Simulation summary

Formula, System, Method, Remark, Result
"Be/O co-substituted wurtzite Al0.75Sc0.25N (2.08% of cation sites Be, 2.08% of anion sites O)", "zero stress, one Al35Sc12BeN47O special quasirandom structure (SQS), single-domain", DFT (PBEsol), not checked against measurements, "piezoelectric constant e33 2.39 C/m²; piezoelectric constant e31 -0.72 C/m²; piezoelectric constant e15 -0.26 C/m²; effective thin-film piezoelectric coefficient e31,f -2.10 C/m²"
"HfO2:Al (Pca2₁, 6.25% cation-site substitution, 1.56% of O sites vacant for charge balance)", "(001) film, +1% biaxial strain, Hf30Al2O63 SQS cell, single domain, axis 1 = long axis, axis 3 ∥ P (fluorite reference)", DFT (PBEsol), not checked against measurements, piezoelectric constant e33 -1.50 C/m²; piezoelectric constant e31 -2.15 C/m²; piezoelectric constant e32 -1.49 C/m²; piezoelectric constant e15 -0.43 C/m²; piezoelectric constant e24 0.82 C/m²
polar orthorhombic (Pca21) Hf0.5Zr0.5O2 with Gd on 6.25% of the cation sites and compensating vacancies on 1.56% of the O sites, "(111) film at -3% biaxial strain, one quasi-random Hf15Zr15Gd2O63 cell, single domain, axis 1 the long one and 3 along the polarization as counted from fluorite", r2SCAN+rVV10, not checked against measurements, piezoelectric constant e33 -2.43 C/m²; piezoelectric constant e31 -0.69 C/m²; piezoelectric constant e32 -1.99 C/m²; piezoelectric constant e15 -0.06 C/m²; piezoelectric constant e24 0.84 C/m²
wurtzite-type GaN with zinc substituted on 8.33% and tantalum on 4.17% of the cation sites, "zero stress, one Ga42Zn4Ta2N48 special quasirandom structure (SQS), single-domain", DFT (PBEsol), not checked against measurements, "piezoelectric constant e33 0.82 C/m²; piezoelectric constant e31 -0.41 C/m²; piezoelectric constant e15 -0.27 C/m²; effective thin-film piezoelectric coefficient e31,f -0.64 C/m²"
wurtzite Al0.75Sc0.25N with La on 4.17% of the cation sites, "stress-free, one quasi-random Al34Sc12La2N48 cell, single domain", DFT (LDA), not checked against measurements, "piezoelectric constant e33 2.30 C/m²; piezoelectric constant e31 -0.74 C/m²; piezoelectric constant e15 -0.41 C/m²; effective thin-film piezoelectric coefficient e31,f -2.01 C/m²"
wurtzite-type GaN with magnesium substituted on 16.7% and silicon on 16.7% of the cation sites, "film orientation (0001), 0% biaxial strain, single quasi-random Ga32Mg8Si8N48 supercell, mono-domain", DFT (LDA), not checked against measurements, "piezoelectric constant e33 0.97 C/m²; piezoelectric constant e31 -0.49 C/m²; piezoelectric constant e15 -0.33 C/m²; effective thin-film piezoelectric coefficient e31,f -0.76 C/m²"
wurtzite-type AlN with zinc substituted on 25% and silicon on 25% of the cation sites, "zero stress, one Al24Zn12Si12N48 special quasirandom structure (SQS), single-domain", r2SCAN+rVV10, not checked against measurements, "piezoelectric constant e33 1.09 C/m²; piezoelectric constant e31 -0.47 C/m²; piezoelectric constant e15 -0.30 C/m²; effective thin-film piezoelectric coefficient e31,f -0.76 C/m²"
"Gd,Ta-codoped polar orthorhombic HfO2 (Pca2₁) with 3.12% Gd and 3.12% Ta on the cation sites", "σ = 0, Hf30GdTaO64 SQS (one configuration), monodomain, direction 1 = longest axis, direction 3 = +P defined from the fluorite structure", DFT (r2SCAN), not checked against measurements, piezoelectric constant e33 -1.33 C/m²; piezoelectric constant e31 -1.96 C/m²; piezoelectric constant e32 -1.49 C/m²; piezoelectric constant e15 -0.30 C/m²; piezoelectric constant e24 0.65 C/m²
"Hf0.5Zr0.5O2:Cr (Pca2₁, 18.8% cation-site substitution, 4.69% of O sites vacant for charge balance)", "σ = 0, Hf13Zr13Cr6O61 SQS (one configuration), monodomain, direction 1 = longest axis, direction 3 = +P defined from the fluorite structure", DFT (PBEsol), not checked against measurements, piezoelectric constant e33 -1.68 C/m²; piezoelectric constant e31 -0.76 C/m²; piezoelectric constant e32 -0.89 C/m²; piezoelectric constant e15 -0.18 C/m²; piezoelectric constant e24 0.48 C/m²
polar orthorhombic (Pca21) Hf0.5Zr0.5O2 with Ho on 6.25% of the cation sites and compensating vacancies on 1.56% of the O sites, "stress-free, one quasi-random Hf15Zr15Ho2O63 cell, single domain, axis 1 the long one and 3 along the polarization as counted from fluorite", hybrid DFT (HSE06), not checked against measurements, piezoelectric constant e33 -1.20 C/m²; piezoelectric constant e31 -1.60 C/m²; piezoelectric constant e32 -1.48 C/m²; piezoelectric constant e15 -0.26 C/m²; piezoelectric constant e24 0.57 C/m²
"Pca2_1 HfO2:(La,Al) with 3.12% La and 3.12% Al on the cation sublattice and 1.56% charge-compensating V_O on the O sublattice", "σ = 0, Hf30LaAlO63 SQS (one configuration), monodomain, direction 1 = longest axis, direction 3 = +P defined from the fluorite structure", DFT (PBEsol), not checked against measurements, piezoelectric constant e33 -1.50 C/m²; piezoelectric constant e31 -1.40 C/m²; piezoelectric constant e32 -1.52 C/m²; piezoelectric constant e15 -0.20 C/m²; piezoelectric constant e24 0.53 C/m²
wurtzite AlN with Mg on 16.7% of the cation sites and Ta on 8.33% of the cation sites, "(0001) film at +2% biaxial strain, one quasi-random Al36Mg8Ta4N48 cell, single domain", r2SCAN+rVV10, not checked against measurements, "piezoelectric constant e33 2.38 C/m²; piezoelectric constant e31 -0.47 C/m²; piezoelectric constant e15 -0.15 C/m²; effective thin-film piezoelectric coefficient e31,f -1.64 C/m²"
polar orthorhombic (Pca21) ZrO2 with C on 3.12% of the cation sites, "stress-free, one quasi-random Zr31CO64 cell, single domain, axis 1 the long one and 3 along the polarization as counted from fluorite", DFT (LDA), not checked against measurements, piezoelectric constant e33 -1.38 C/m²; piezoelectric constant e31 -0.98 C/m²; piezoelectric constant e32 -1.44 C/m²; piezoelectric constant e15 -0.14 C/m²; piezoelectric constant e24 0.66 C/m²
"AlN (wurtzite), In content 8.33% of cation sites", "film orientation (0001), -3% biaxial strain, single quasi-random Al44In4N48 supercell, mono-domain", r2SCAN+rVV10, not checked against measurements, "piezoelectric constant e33 0.97 C/m²; piezoelectric constant e31 -0.77 C/m²; piezoelectric constant e15 -0.55 C/m²; effective thin-film piezoelectric coefficient e31,f -1.01 C/m²"
wurtzite GaN with Zn on 16.7% of the cation sites and Hf on 16.7% of the cation sites, "(0001) film at 0% biaxial strain, one quasi-random Ga32Zn8Hf8N48 cell, single domain", DFT (LDA), not checked against measurements, "piezoelectric constant e33 1.73 C/m²; piezoelectric constant e31 -0.54 C/m²; piezoelectric constant e15 -0.29 C/m²; effective thin-film piezoelectric coefficient e31,f -1.31 C/m²"
"Al0.83Sc0.17N (wurtzite), In content 4.17% of cation sites", "zero stress, one Al38Sc8In2N48 special quasirandom structure (SQS), single-domain", r2SCAN+rVV10, not checked against measurements, "piezoelectric constant e33 1.85 C/m²; piezoelectric constant e31 -0.67 C/m²; piezoelectric constant e15 -0.31 C/m²; effective thin-film piezoelectric coefficient e31,f -1.46 C/m²"
"ZrO2:Mg (Pca2₁, 3.12% cation-site substitution, 1.56% of O sites vacant for charge balance)", "(111) film, -2% biaxial strain, Zr31MgO63 SQS cell, single domain, axis 1 = long axis, axis 3 ∥ P (fluorite reference)", DFT (PBEsol), not checked against measurements, piezoelectric constant e33 -1.94 C/m²; piezoelectric constant e31 -1.05 C/m²; piezoelectric constant e32 -1.88 C/m²; piezoelectric constant e15 -0.18 C/m²; piezoelectric constant e24 0.78 C/m²
"cerium-doped ZrO2 in the polar Pca2_1 phase, Ce on 9.38% of cation sites", "σ = 0, Zr29Ce3O64 SQS (one configuration), monodomain, direction 1 = longest axis, direction 3 = +P defined from the fluorite structure", r2SCAN+rVV10, not checked against measurements, piezoelectric constant e33 -1.84 C/m²; piezoelectric constant e31 -1.56 C/m²; piezoelectric constant e32 -1.85 C/m²; piezoelectric constant e15 -0.19 C/m²; piezoelectric constant e24 0.74 C/m²
"silicon-doped HfO2 in the polar Pca2_1 phase, Si on 6.25% of cation sites", "(001) film, -1% biaxial strain, Hf30Si2O64 SQS cell, single domain, axis 1 = long axis, axis 3 ∥ P (fluorite reference)", DFT (r2SCAN), not checked against measurements, piezoelectric constant e33 -1.68 C/m²; piezoelectric constant e31 -2.51 C/m²; piezoelectric constant e32 -1.66 C/m²; piezoelectric constant e15 -0.57 C/m²; piezoelectric constant e24 0.84 C/m²
polar o-HfO2 co-doped with cation-site Gd (3.12%) and anion-site F (1.56%), "σ = 0, Hf31GdO63F SQS (one configuration), monodomain, direction 1 = longest axis, direction 3 = +P defined from the fluorite structure", DFT (PBEsol), not checked against measurements, piezoelectric constant e33 -1.33 C/m²; piezoelectric constant e31 -1.53 C/m²; piezoelectric constant e32 -1.40 C/m²; piezoelectric constant e15 -0.23 C/m²; piezoelectric constant e24 0.67 C/m²
wurtzite-type AlN with calcium substituted on 16.7% and hafnium on 16.7% of the cation sites, "film orientation (0001), +3% biaxial strain, single quasi-random Al32Ca8Hf8N48 supercell, mono-domain", DFT (r2SCAN), not checked against measurements, "piezoelectric constant e33 2.41 C/m²; piezoelectric constant e31 -0.43 C/m²; piezoelectric constant e15 -0.09 C/m²; effective thin-film piezoelectric coefficient e31,f -1.89 C/m²"
"Hf0.5Zr0.5O2:Al (Pca2₁, 6.25% cation-site substitution, 1.56% of O sites vacant for charge balance)", "(111) film, +1% biaxial strain, Hf15Zr15Al2O63 SQS cell, single domain, axis 1 = long axis, axis 3 ∥ P (fluorite reference)", DFT (PBEsol), not checked against measurements, piezoelectric constant e33 -1.25 C/m²; piezoelectric constant e31 -1.96 C/m²; piezoelectric constant e32 -1.71 C/m²; piezoelectric constant e15 -0.35 C/m²; piezoelectric constant e24 0.91 C/m²
wurtzite-type AlN with magnesium substituted on 4.17% and hafnium on 4.17% of the cation sites, "zero stress, one Al44Mg2Hf2N48 special quasirandom structure (SQS), single-domain", hybrid DFT (HSE06), not checked against measurements, "piezoelectric constant e33 1.73 C/m²; piezoelectric constant e31 -0.63 C/m²; piezoelectric constant e15 -0.32 C/m²; effective thin-film piezoelectric coefficient e31,f -1.22 C/m²"
"HfO2:Al (Pca2₁, 12.5% cation-site substitution, 3.12% of O sites vacant for charge balance)", "(111) film, 0% biaxial strain, Hf28Al4O62 SQS cell, single domain, axis 1 = long axis, axis 3 ∥ P (fluorite reference)", r2SCAN+rVV10, not checked against measurements; a more distorted form of the stress-free polar phase is lower, piezoelectric constant e33 -2.47 C/m²; piezoelectric constant e31 -2.36 C/m²; piezoelectric constant e32 -1.77 C/m²; piezoelectric constant e15 -0.25 C/m²; piezoelectric constant e24 0.43 C/m²